Computed values

[r²SCAN with independent particles and HSE06's gap, at 800 nm] layered LiNbO₂, gap: HSE06, wavelength: 800, thickness: 500: refractive index at 800 nm, if that lies below the direct gap = 2.913, birefringence at 800 nm, if that lies below the direct gap = 1.110